Relaxed structures from a DFT study of Mg at the coherent interface of Rh(111) with Ru(0001)

They can include metastable forms and reference structures, such as a clean host or a free molecule. Learned potentials proposed many of the starting structures, and made any amorphous part.

A periodic cell (MgRh83Ru48), relaxed in r2SCAN with the first 24 atoms held:
132
Lattice="8.0618 4.6545 0 -8.0618 4.6545 0 1.3436 -0.7757 23.9322" pbc="T T T"
Ru -1.354 2.332 19.419
Ru 1.334 2.332 19.419
Ru 4.021 2.332 19.419
Ru -5.385 4.658 19.419
Ru -2.697 4.659 19.419
Ru -0.01 4.659 19.419
Ru 2.677 4.659 19.419
Ru 5.365 4.659 19.419
Ru 8.052 4.659 19.419
Ru -1.354 6.986 19.419
Ru 1.334 6.986 19.419
Ru 4.021 6.986 19.419
Rh -0.01 1.556 21.583
Rh 2.678 1.556 21.583
Rh -6.728 3.884 21.583
Rh -4.041 3.883 21.583
Rh -1.354 3.883 21.583
Rh 1.334 3.883 21.583
Rh 4.021 3.883 21.583
Rh 6.708 3.884 21.583
Rh -2.697 6.21 21.583
Rh -0.01 6.21 21.583
Rh 2.677 6.21 21.583
Rh 5.365 6.21 21.583
Rh 1.335 0.779 2.076
Rh -2.698 3.107 2.075
Rh -0.01 3.106 2.068
Rh 2.677 3.107 2.071
Rh 5.364 3.109 2.077
Rh -4.041 5.434 2.068
Rh -1.355 5.434 2.068
Rh 1.332 5.433 2.076
Rh 4.02 5.434 2.068
Rh 6.708 5.434 2.068
Rh -0.01 7.761 2.071
Rh 2.677 7.76 2.068
Rh -5.394 4.664 4.25
Rh -4.04 2.332 4.265
Rh -1.355 2.333 4.265
Rh 1.329 2.336 4.267
Rh 4.018 2.327 4.267
Rh 5.364 4.649 4.251
Rh -2.698 4.658 4.264
Rh -0.002 4.664 4.25
Rh 2.682 4.66 4.266
Rh 8.046 4.66 4.266
Rh -1.352 6.981 4.267
Rh 1.337 6.99 4.267
Rh -4.048 3.889 6.444
Rh -1.348 3.889 6.444
Rh 5.363 6.204 6.444
Rh -0.021 1.563 6.468
Rh 2.674 1.556 6.46
Rh -6.73 3.888 6.459
Rh 1.333 3.888 6.459
Rh 4.023 3.883 6.459
Rh 6.704 3.883 6.458
Rh -2.698 6.201 6.468
Rh -0.008 6.21 6.46
Rh 2.686 6.218 6.468
Rh 0.001 3.106 8.65
Rh -4.045 5.443 8.649
Rh -1.349 5.444 8.649
Rh 4.014 5.424 8.65
Rh 2.667 7.76 8.65
Rh 1.334 0.779 8.651
Mg -2.697 3.107 8.666
Rh 2.678 3.106 8.654
Rh 5.365 3.108 8.651
Rh 1.333 5.433 8.651
Rh 6.715 5.425 8.65
Rh -0.01 7.761 8.654
Rh -0.007 0.004 10.884
Rh -1.338 2.32 10.902
Rh 1.334 2.327 10.884
Rh 4.022 2.333 10.884
Rh -5.376 4.651 10.876
Rh -2.698 4.678 10.901
Rh -0.021 4.651 10.875
Rh 2.673 4.658 10.884
Rh 5.363 4.669 10.877
Rh -1.357 6.988 10.884
Rh 1.331 6.981 10.884
Rh 4.004 6.975 10.902
Ru -6.724 3.886 13.05
Ru 4.023 3.89 13.049
Ru 6.709 3.889 13.049
Ru -2.696 1.556 13.055
Ru -0.007 1.559 13.057
Ru 2.681 1.558 13.05
Ru -4.042 3.889 13.055
Ru -1.35 3.889 13.056
Ru 1.332 3.886 13.05
Ru -2.696 6.214 13.057
Ru -0.012 6.212 13.05
Ru 2.678 6.214 13.057
Ru -0.008 0.004 15.163
Ru -4.04 2.333 15.168
Ru -1.354 2.333 15.168
Ru 1.336 2.332 15.163
Ru 4.022 2.334 15.164
Ru -5.383 4.659 15.165
Ru -2.697 4.659 15.169
Ru -0.01 4.66 15.165
Ru 2.677 4.659 15.163
Ru 5.365 4.661 15.164
Ru -1.353 6.989 15.163
Ru 1.332 6.987 15.163
Ru -2.696 1.558 17.304
Ru -0.008 1.559 17.304
Ru 2.678 1.56 17.304
Ru -6.728 3.887 17.304
Ru -4.04 3.887 17.304
Ru -1.352 3.887 17.304
Ru 1.335 3.886 17.304
Ru 4.022 3.886 17.304
Ru 6.709 3.886 17.304
Ru -2.696 6.214 17.305
Ru -0.009 6.214 17.304
Ru 2.678 6.214 17.304
Rh -1.354 0.782 23.813
Rh 1.333 0.781 23.814
Rh 4.019 0.782 23.813
Rh -5.385 3.109 23.813
Rh -2.698 3.109 23.814
Rh -0.012 3.108 23.814
Rh 2.677 3.109 23.812
Rh 5.364 3.108 23.812
Rh 8.051 3.108 23.812
Rh -1.355 5.437 23.814
Rh 1.333 5.436 23.812
Rh 4.02 5.435 23.814

A periodic cell (MgRh83Ru48), relaxed in r2SCAN with the first 24 atoms held:
132
Lattice="8.0618 4.6545 0 -8.0618 4.6545 0 1.3436 -0.7757 23.9322" pbc="T T T"
Ru -1.354 2.332 19.419
Ru 1.334 2.332 19.419
Ru 4.021 2.332 19.419
Ru -5.385 4.658 19.419
Ru -2.697 4.659 19.419
Ru -0.01 4.659 19.419
Ru 2.677 4.659 19.419
Ru 5.365 4.659 19.419
Ru 8.052 4.659 19.419
Ru -1.354 6.986 19.419
Ru 1.334 6.986 19.419
Ru 4.021 6.986 19.419
Rh -0.01 1.556 21.583
Rh 2.678 1.556 21.583
Rh -6.728 3.884 21.583
Rh -4.041 3.883 21.583
Rh -1.354 3.883 21.583
Rh 1.334 3.883 21.583
Rh 4.021 3.883 21.583
Rh 6.708 3.884 21.583
Rh -2.697 6.21 21.583
Rh -0.01 6.21 21.583
Rh 2.677 6.21 21.583
Rh 5.365 6.21 21.583
Rh 1.333 0.779 2.07
Rh -2.698 3.106 2.07
Rh -0.011 3.106 2.07
Rh 2.677 3.107 2.071
Rh 5.364 3.105 2.07
Rh -4.042 5.434 2.071
Rh -1.354 5.433 2.071
Rh 1.334 5.434 2.07
Rh 4.02 5.434 2.071
Rh 6.708 5.434 2.07
Rh -0.011 7.76 2.071
Rh 2.676 7.761 2.071
Rh -0.009 0.005 4.259
Rh -1.354 2.332 4.263
Rh 1.333 2.331 4.26
Rh 4.02 2.332 4.264
Rh -5.384 4.659 4.267
Rh -2.698 4.66 4.26
Rh -0.011 4.66 4.259
Rh 2.676 4.659 4.267
Rh 5.363 4.659 4.26
Rh -1.354 6.988 4.268
Rh 1.333 6.986 4.263
Rh 4.02 6.985 4.26
Rh -4.05 3.889 6.441
Rh 1.342 3.89 6.441
Rh 6.707 3.875 6.441
Rh -2.697 1.558 6.452
Rh -0.012 1.557 6.452
Rh 2.674 1.561 6.46
Rh -1.354 3.884 6.452
Rh 4.024 3.886 6.46
Rh -2.7 6.208 6.459
Rh -0.009 6.207 6.459
Rh 2.679 6.215 6.459
Rh 1.328 8.54 6.459
Rh -2.711 3.115 8.623
Rh 0.004 3.115 8.623
Rh 6.708 5.418 8.623
Rh 1.325 0.784 8.657
Rh -5.385 3.109 8.651
Rh 2.678 3.109 8.651
Rh 5.367 3.104 8.651
Rh -4.043 5.433 8.651
Rh -1.354 5.424 8.656
Rh 1.336 5.433 8.651
Rh 4.03 5.439 8.657
Rh -0.012 7.759 8.651
Mg -1.354 2.333 10.793
Rh 1.341 2.331 10.88
Rh 4.02 2.333 10.885
Rh -5.385 4.661 10.886
Rh -2.701 4.668 10.881
Rh -0.008 4.669 10.881
Rh 2.677 4.66 10.886
Rh 5.358 4.653 10.881
Rh 8.057 4.654 10.882
Rh -1.355 6.987 10.886
Rh 1.333 6.988 10.884
Rh 4.011 6.986 10.881
Ru 2.677 1.56 13.049
Ru -6.727 3.889 13.049
Ru -4.028 3.881 13.039
Ru 1.323 3.881 13.04
Ru 4.023 3.889 13.049
Ru 6.71 3.9 13.04
Ru -2.695 6.213 13.049
Ru -0.009 6.214 13.049
Ru 2.68 6.214 13.049
Ru -2.698 1.559 13.083
Ru -0.007 1.558 13.083
Ru -1.352 3.889 13.084
Ru -4.045 2.337 15.172
Ru -1.353 2.334 15.159
Ru 1.338 2.337 15.171
Ru 4.021 2.333 15.163
Ru -5.381 4.659 15.161
Ru -2.701 4.663 15.171
Ru -0.006 4.663 15.172
Ru 2.675 4.659 15.162
Ru 5.365 4.655 15.171
Ru 8.052 4.655 15.171
Ru -1.353 6.991 15.161
Ru 1.334 6.988 15.163
Ru -2.695 1.559 17.305
Ru -0.01 1.559 17.305
Ru 2.681 1.558 17.307
Ru -6.725 3.885 17.306
Ru -4.04 3.887 17.299
Ru -1.352 3.886 17.306
Ru 1.335 3.886 17.298
Ru 4.02 3.885 17.307
Ru 6.709 3.886 17.299
Ru -2.697 6.217 17.307
Ru -0.009 6.216 17.307
Ru 2.676 6.213 17.306
Rh -1.354 0.781 23.811
Rh 1.333 0.782 23.811
Rh 4.02 0.782 23.813
Rh -5.386 3.109 23.813
Rh -2.698 3.109 23.813
Rh -0.011 3.109 23.811
Rh 2.676 3.109 23.813
Rh 5.364 3.109 23.813
Rh 8.051 3.108 23.812
Rh -1.354 5.436 23.814
Rh 1.333 5.436 23.813
Rh 4.02 5.436 23.814

A slab (MgRh83Ru48), relaxed in r2SCAN with the first 24 atoms held:
132
Lattice="8.0618 4.6545 0 -8.0618 4.6545 0 0 0 34.64" pbc="T T F"
Ru -0.002 0.003 12.831
Ru -4.033 2.33 12.831
Ru -1.346 2.33 12.831
Ru 1.341 2.33 12.831
Ru 4.029 2.33 12.831
Ru -5.377 4.657 12.831
Ru -2.689 4.657 12.831
Ru -0.002 4.657 12.831
Ru 2.685 4.657 12.831
Ru 5.372 4.657 12.831
Ru -1.346 6.984 12.831
Ru 1.341 6.984 12.831
Rh -2.69 1.555 14.995
Rh -0.002 1.554 14.995
Rh 2.685 1.555 14.995
Rh -6.721 3.882 14.995
Rh -4.033 3.881 14.995
Rh -1.346 3.881 14.995
Rh 1.341 3.881 14.995
Rh 4.029 3.881 14.995
Rh 6.716 3.882 14.995
Rh -2.689 6.209 14.995
Rh -0.002 6.209 14.995
Rh 2.685 6.209 14.995
Ru -2.688 1.555 6.505
Ru 0 1.555 6.505
Ru 2.687 1.555 6.505
Ru -6.719 3.882 6.505
Ru -4.031 3.882 6.505
Ru -1.344 3.882 6.505
Ru 1.343 3.882 6.505
Ru 4.03 3.882 6.505
Ru 6.718 3.882 6.505
Ru -2.688 6.21 6.505
Ru -0.001 6.21 6.505
Ru 2.687 6.21 6.505
Ru -0.001 0.003 8.566
Ru -4.032 2.33 8.566
Ru -1.345 2.33 8.566
Ru 1.342 2.33 8.566
Ru 4.029 2.33 8.566
Ru -5.376 4.657 8.566
Ru -2.689 4.657 8.566
Ru -0.001 4.658 8.566
Ru 2.686 4.657 8.566
Ru 5.373 4.657 8.566
Ru -1.345 6.985 8.566
Ru 1.342 6.985 8.566
Ru -2.69 1.554 10.712
Ru -0.003 1.554 10.712
Ru 2.684 1.554 10.712
Ru -6.721 3.881 10.712
Ru -4.034 3.881 10.712
Ru -1.346 3.881 10.712
Ru 1.341 3.881 10.711
Ru 4.028 3.881 10.712
Ru 6.715 3.881 10.712
Ru -2.69 6.208 10.712
Ru -0.003 6.208 10.712
Ru 2.684 6.208 10.712
Rh -1.346 0.778 17.222
Rh 1.341 0.778 17.222
Rh -5.377 3.105 17.225
Rh -2.69 3.105 17.224
Rh -0.003 3.105 17.222
Rh 2.684 3.105 17.224
Rh 5.372 3.105 17.224
Rh -4.034 5.432 17.224
Rh -1.347 5.433 17.225
Rh 1.341 5.432 17.225
Rh 4.028 5.432 17.224
Rh -0.003 7.76 17.224
Rh -0.004 0.003 19.417
Rh -4.034 2.328 19.416
Rh -1.346 2.328 19.417
Rh 1.337 2.328 19.416
Rh 4.025 2.328 19.416
Rh -5.377 4.655 19.419
Rh -2.691 4.655 19.416
Rh -0.005 4.658 19.419
Rh 2.682 4.655 19.416
Rh 5.368 4.655 19.419
Rh -1.348 6.984 19.416
Rh 1.339 6.984 19.416
Rh -0.005 1.552 21.62
Rh 2.68 1.551 21.61
Rh -6.723 3.882 21.61
Rh -4.033 3.877 21.616
Rh -1.347 3.879 21.61
Rh 1.336 3.879 21.61
Rh 4.022 3.878 21.616
Rh 6.712 3.881 21.61
Rh -2.693 6.207 21.606
Rh -0.006 6.211 21.616
Rh 2.682 6.207 21.606
Rh 5.37 6.205 21.61
Rh 1.335 0.777 23.823
Rh -2.699 3.106 23.803
Rh -0.007 3.101 23.823
Rh 2.685 3.106 23.802
Rh 5.375 3.103 23.814
Rh -4.042 5.436 23.813
Rh -1.353 5.424 23.814
Rh 1.34 5.424 23.813
Rh 4.028 5.436 23.814
Rh 6.714 5.432 23.823
Rh -0.007 7.752 23.803
Rh 2.674 7.758 23.814
Rh -0.007 0.021 26.025
Rh -4.035 2.335 25.981
Rh -1.333 2.317 26.025
Rh 1.319 2.317 26.024
Rh 4.022 2.335 25.98
Rh -2.7 4.65 25.98
Rh -0.007 4.647 25.998
Rh 2.686 4.649 25.98
Rh -5.388 4.659 25.998
Rh 5.374 4.658 25.998
Rh -1.342 6.98 25.981
Rh 1.33 6.979 25.98
Rh -4.031 3.871 28.145
Rh -1.358 3.91 28.137
Rh 1.339 3.908 28.138
Rh 4.011 3.871 28.143
Rh 6.682 3.858 28.138
Rh -5.355 6.193 28.138
Rh -0.011 6.216 28.145
Rh 5.335 6.191 28.138
Rh 1.36 8.51 28.137
Rh -2.697 6.204 28.151
Rh 2.678 6.204 28.151
Mg -0.01 1.55 28.539

A slab (MgRh83Ru48), relaxed in r2SCAN with the first 24 atoms held:
132
Lattice="8.0618 4.6545 0 -8.0618 4.6545 0 0 0 34.64" pbc="T T F"
Ru -0.002 0.003 12.831
Ru -4.033 2.33 12.831
Ru -1.346 2.33 12.831
Ru 1.341 2.33 12.831
Ru 4.029 2.33 12.831
Ru -5.377 4.657 12.831
Ru -2.689 4.657 12.831
Ru -0.002 4.657 12.831
Ru 2.685 4.657 12.831
Ru 5.372 4.657 12.831
Ru -1.346 6.984 12.831
Ru 1.341 6.984 12.831
Rh -2.69 1.555 14.995
Rh -0.002 1.554 14.995
Rh 2.685 1.555 14.995
Rh -6.721 3.882 14.995
Rh -4.033 3.881 14.995
Rh -1.346 3.881 14.995
Rh 1.341 3.881 14.995
Rh 4.029 3.881 14.995
Rh 6.716 3.882 14.995
Rh -2.689 6.209 14.995
Rh -0.002 6.209 14.995
Rh 2.685 6.209 14.995
Ru -2.687 1.555 6.507
Ru -0.001 1.555 6.507
Ru 2.687 1.555 6.507
Ru -6.718 3.882 6.507
Ru -4.031 3.882 6.507
Ru -1.344 3.882 6.507
Ru 1.343 3.882 6.507
Ru 4.03 3.882 6.507
Ru 6.718 3.882 6.507
Ru -2.688 6.21 6.507
Ru 0 6.21 6.507
Ru 2.687 6.21 6.507
Ru -0.001 0.003 8.567
Ru -4.032 2.33 8.566
Ru -1.345 2.33 8.567
Ru 1.342 2.33 8.566
Ru 4.03 2.33 8.566
Ru -5.376 4.658 8.567
Ru -2.688 4.658 8.567
Ru -0.001 4.658 8.566
Ru 2.686 4.658 8.567
Ru 5.373 4.657 8.566
Ru -1.345 6.985 8.567
Ru 1.342 6.985 8.566
Ru -2.69 1.554 10.712
Ru -0.003 1.554 10.713
Ru 2.684 1.554 10.713
Ru -6.721 3.881 10.713
Ru -4.034 3.881 10.713
Ru -1.346 3.881 10.712
Ru 1.341 3.881 10.712
Ru 4.028 3.881 10.713
Ru 6.715 3.881 10.712
Ru -2.69 6.208 10.713
Ru -0.003 6.208 10.713
Ru 2.685 6.208 10.713
Rh -1.346 0.779 17.224
Rh 1.342 0.778 17.224
Rh -5.377 3.106 17.222
Rh -2.689 3.106 17.224
Rh -0.003 3.105 17.223
Rh 2.685 3.106 17.223
Rh 5.372 3.105 17.222
Rh -4.034 5.433 17.222
Rh -1.346 5.433 17.224
Rh 1.342 5.433 17.223
Rh 4.028 5.432 17.224
Rh -0.003 7.759 17.222
Rh -0.003 0.002 19.411
Rh -1.348 2.329 19.418
Rh 1.34 2.328 19.411
Rh 4.027 2.329 19.416
Rh -5.375 4.654 19.421
Rh -2.69 4.657 19.411
Rh -0.005 4.657 19.411
Rh 2.68 4.654 19.421
Rh 5.369 4.656 19.411
Rh -1.348 6.987 19.421
Rh 1.34 6.983 19.416
Rh 4.027 6.982 19.411
Rh -2.691 1.553 21.611
Rh -0.007 1.554 21.61
Rh 2.679 1.556 21.611
Rh -4.045 3.884 21.598
Rh -1.349 3.878 21.61
Rh 1.347 3.884 21.598
Rh 4.031 3.881 21.611
Rh -2.693 6.202 21.611
Rh -0.004 6.202 21.611
Rh 2.686 6.211 21.611
Rh -1.349 8.524 21.598
Rh 1.334 8.536 21.611
Rh 1.326 0.783 23.823
Rh -2.703 3.109 23.799
Rh 0.004 3.109 23.797
Rh 2.683 3.105 23.818
Rh 5.368 3.101 23.818
Rh -4.039 5.432 23.817
Rh -1.35 5.417 23.823
Rh 1.34 5.432 23.818
Rh 4.035 5.437 23.823
Rh 6.712 5.419 23.799
Rh -0.006 7.755 23.817
Rh 2.679 7.759 23.818
Mg -1.35 2.327 26.014
Rh 1.336 2.329 26
Rh 4.025 2.327 25.992
Rh -5.383 4.657 25.99
Rh -2.693 4.654 26.001
Rh -0.006 4.654 26
Rh 2.683 4.656 25.991
Rh 5.369 4.656 26
Rh 8.055 4.655 26.001
Rh -1.349 6.979 25.99
Rh 1.337 6.982 25.992
Rh 4.026 6.983 26
Rh 2.682 1.552 28.142
Rh -4.029 3.872 28.137
Rh 1.325 3.872 28.139
Rh 4.022 3.875 28.143
Rh 6.71 3.89 28.137
Rh -2.697 6.208 28.142
Rh -0.006 6.207 28.142
Rh 2.676 6.207 28.143
Rh 1.337 8.529 28.142
Rh -0.002 1.548 28.162
Rh -1.351 3.884 28.161
Rh 5.359 6.201 28.162

A slab (MgRh84Ru48), relaxed in r2SCAN with the first 24 atoms held:
133
Lattice="8.0618 4.6545 0 -8.0618 4.6545 0 0 0 34.64" pbc="T T F"
Ru -0.002 0.003 12.831
Ru -4.033 2.33 12.831
Ru -1.346 2.33 12.831
Ru 1.341 2.33 12.831
Ru 4.029 2.33 12.831
Ru -5.377 4.657 12.831
Ru -2.689 4.657 12.831
Ru -0.002 4.657 12.831
Ru 2.685 4.657 12.831
Ru 5.372 4.657 12.831
Ru -1.346 6.984 12.831
Ru 1.341 6.984 12.831
Rh -2.69 1.555 14.995
Rh -0.002 1.554 14.995
Rh 2.685 1.555 14.995
Rh -6.721 3.882 14.995
Rh -4.033 3.881 14.995
Rh -1.346 3.881 14.995
Rh 1.341 3.881 14.995
Rh 4.029 3.881 14.995
Rh 6.716 3.882 14.995
Rh -2.689 6.209 14.995
Rh -0.002 6.209 14.995
Rh 2.685 6.209 14.995
Mg 1.341 0.774 4.358
Ru -2.687 1.56 6.503
Ru -0.041 1.578 6.501
Ru 2.726 1.578 6.501
Ru -4.042 3.889 6.493
Ru -1.348 3.878 6.503
Ru 1.343 3.87 6.493
Ru 4.034 3.878 6.503
Ru 6.726 3.888 6.493
Ru -2.689 6.215 6.503
Ru 0.004 6.208 6.503
Ru 2.682 6.208 6.503
Ru 1.343 8.49 6.502
Ru -4.032 2.329 8.56
Ru -1.35 2.333 8.575
Ru 1.342 2.333 8.571
Ru 4.034 2.333 8.575
Ru -5.373 4.656 8.571
Ru -2.688 4.658 8.56
Ru -0.002 4.659 8.56
Ru 2.687 4.658 8.56
Ru 5.372 4.657 8.56
Ru 8.057 4.656 8.57
Ru -1.346 6.983 8.56
Ru 1.342 6.979 8.575
Ru -0.002 1.553 10.707
Ru 2.683 1.553 10.707
Ru -6.721 3.882 10.707
Ru -4.033 3.881 10.708
Ru -1.346 3.883 10.711
Ru 1.341 3.881 10.708
Ru 4.028 3.883 10.711
Ru 6.715 3.881 10.709
Ru -2.689 6.207 10.711
Ru -0.004 6.208 10.711
Ru 2.686 6.208 10.711
Ru 5.371 6.207 10.711
Rh -1.347 0.779 17.224
Rh 1.34 0.779 17.223
Rh -5.378 3.107 17.224
Rh -2.69 3.106 17.224
Rh -0.003 3.107 17.224
Rh 2.683 3.107 17.224
Rh 5.37 3.106 17.224
Rh -4.035 5.433 17.224
Rh -1.347 5.434 17.224
Rh 1.34 5.434 17.224
Rh 4.027 5.434 17.224
Rh -0.004 7.761 17.224
Rh -0.006 0.003 19.417
Rh -4.037 2.33 19.417
Rh -1.35 2.33 19.417
Rh 1.338 2.33 19.417
Rh 4.025 2.33 19.416
Rh -5.38 4.657 19.417
Rh -2.693 4.658 19.417
Rh -0.006 4.658 19.417
Rh 2.682 4.658 19.417
Rh 5.369 4.658 19.417
Rh -1.349 6.985 19.417
Rh 1.338 6.985 19.417
Rh -0.007 1.554 21.611
Rh 2.68 1.554 21.611
Rh -6.725 3.882 21.611
Rh -4.038 3.882 21.611
Rh -1.351 3.882 21.611
Rh 1.337 3.882 21.611
Rh 4.024 3.882 21.611
Rh 6.711 3.882 21.611
Rh -2.694 6.209 21.611
Rh -0.007 6.209 21.611
Rh 2.68 6.209 21.611
Rh 5.368 6.209 21.611
Rh 1.335 0.778 23.816
Rh -2.696 3.106 23.816
Rh -0.009 3.106 23.816
Rh 2.679 3.106 23.816
Rh 5.366 3.106 23.816
Rh -4.04 5.433 23.816
Rh -1.353 5.433 23.816
Rh 1.335 5.433 23.816
Rh 4.022 5.433 23.816
Rh 6.709 5.433 23.816
Rh -0.009 7.76 23.816
Rh 2.679 7.76 23.816
Rh -1.352 2.33 25.994
Rh 1.335 2.33 25.994
Rh 4.022 2.33 25.994
Rh -5.383 4.658 25.994
Rh -2.696 4.657 25.994
Rh -0.008 4.657 25.994
Rh 2.679 4.657 25.994
Rh 5.366 4.658 25.994
Rh 8.053 4.658 25.994
Rh -1.352 6.985 25.994
Rh 1.335 6.985 25.994
Rh 4.023 6.985 25.994
Rh -0.012 1.553 28.147
Rh 2.676 1.553 28.147
Rh -4.043 3.88 28.147
Rh -1.355 3.88 28.147
Rh 1.332 3.88 28.147
Rh 4.019 3.88 28.147
Rh 6.707 3.88 28.147
Rh -2.699 6.207 28.147
Rh -0.012 6.207 28.147
Rh 2.676 6.207 28.147
Rh 5.363 6.207 28.147
Rh 1.332 8.535 28.147

A slab (MgRh84Ru48), relaxed in r2SCAN with the first 24 atoms held:
133
Lattice="8.0618 4.6545 0 -8.0618 4.6545 0 0 0 34.64" pbc="T T F"
Ru -0.002 0.003 12.831
Ru -4.033 2.33 12.831
Ru -1.346 2.33 12.831
Ru 1.341 2.33 12.831
Ru 4.029 2.33 12.831
Ru -5.377 4.657 12.831
Ru -2.689 4.657 12.831
Ru -0.002 4.657 12.831
Ru 2.685 4.657 12.831
Ru 5.372 4.657 12.831
Ru -1.346 6.984 12.831
Ru 1.341 6.984 12.831
Rh -2.69 1.555 14.995
Rh -0.002 1.554 14.995
Rh 2.685 1.555 14.995
Rh -6.721 3.882 14.995
Rh -4.033 3.881 14.995
Rh -1.346 3.881 14.995
Rh 1.341 3.881 14.995
Rh 4.029 3.881 14.995
Rh 6.716 3.882 14.995
Rh -2.689 6.209 14.995
Rh -0.002 6.209 14.995
Rh 2.685 6.209 14.995
Mg 0.001 0.004 4.365
Ru -2.685 1.553 6.499
Ru -0.001 1.602 6.499
Ru 2.683 1.553 6.499
Ru -6.678 3.858 6.499
Ru -4.038 3.88 6.501
Ru -1.34 3.878 6.501
Ru 1.337 3.878 6.501
Ru 4.035 3.879 6.501
Ru 6.676 3.859 6.499
Ru -2.688 6.216 6.501
Ru -0.001 6.213 6.499
Ru 2.685 6.216 6.502
Ru -0.002 0.003 8.556
Ru -4.032 2.33 8.559
Ru -1.351 2.335 8.573
Ru 1.348 2.335 8.573
Ru 4.029 2.33 8.559
Ru -5.369 4.66 8.573
Ru -2.689 4.658 8.562
Ru -0.002 4.658 8.559
Ru 2.686 4.657 8.562
Ru 5.366 4.66 8.572
Ru -1.347 6.977 8.572
Ru 1.343 6.978 8.573
Ru -2.689 1.554 10.71
Ru -0.003 1.552 10.704
Ru 2.684 1.554 10.711
Ru -6.723 3.882 10.704
Ru -4.032 3.88 10.712
Ru -1.346 3.883 10.712
Ru 1.341 3.883 10.712
Ru 4.026 3.88 10.713
Ru 6.717 3.882 10.704
Ru -2.692 6.207 10.713
Ru -0.003 6.209 10.71
Ru 2.687 6.208 10.712
Rh -1.343 0.777 17.224
Rh 1.344 0.777 17.224
Rh -5.373 3.104 17.224
Rh -2.686 3.104 17.224
Rh 0.001 3.105 17.225
Rh 2.688 3.104 17.224
Rh 5.375 3.104 17.225
Rh -4.03 5.431 17.224
Rh -1.343 5.432 17.224
Rh 1.345 5.432 17.224
Rh 4.032 5.431 17.224
Rh 0.001 7.759 17.224
Rh -4.03 2.327 19.416
Rh -1.343 2.327 19.417
Rh 1.345 2.327 19.417
Rh 4.032 2.327 19.416
Rh -8.06 4.654 19.416
Rh -5.373 4.654 19.417
Rh -2.686 4.654 19.417
Rh 0.001 4.654 19.417
Rh 2.689 4.654 19.417
Rh 5.376 4.654 19.417
Rh -1.342 6.981 19.417
Rh 1.345 6.981 19.417
Rh -2.685 1.55 21.611
Rh 0.002 1.55 21.611
Rh -6.716 3.878 21.611
Rh -4.028 3.877 21.611
Rh -1.341 3.878 21.611
Rh 1.346 3.878 21.611
Rh 4.033 3.877 21.611
Rh -5.372 6.205 21.611
Rh -2.685 6.205 21.611
Rh 0.002 6.205 21.611
Rh 2.69 6.205 21.611
Rh -1.341 8.532 21.611
Rh -1.341 0.773 23.816
Rh -5.372 3.101 23.816
Rh -2.685 3.101 23.816
Rh 0.003 3.101 23.816
Rh 2.69 3.101 23.816
Rh -6.715 5.428 23.816
Rh -4.028 5.428 23.816
Rh -1.341 5.428 23.816
Rh 1.346 5.428 23.816
Rh 4.034 5.428 23.816
Rh -2.685 7.755 23.816
Rh 0.003 7.755 23.816
Rh -4.027 2.325 25.994
Rh -1.339 2.325 25.994
Rh 1.348 2.325 25.994
Rh -8.058 4.652 25.994
Rh -5.37 4.652 25.994
Rh -2.683 4.652 25.994
Rh 0.004 4.652 25.994
Rh 2.691 4.652 25.994
Rh 5.379 4.652 25.994
Rh -4.027 6.979 25.994
Rh -1.339 6.979 25.994
Rh 1.348 6.979 25.994
Rh 0.001 1.547 28.147
Rh -4.029 3.874 28.147
Rh -1.342 3.874 28.147
Rh 1.345 3.874 28.147
Rh 4.032 3.874 28.147
Rh -5.373 6.202 28.147
Rh -2.686 6.202 28.147
Rh 0.002 6.201 28.147
Rh 2.689 6.202 28.147
Rh 5.376 6.202 28.147
Rh -1.342 8.529 28.147
Rh 1.345 8.529 28.147
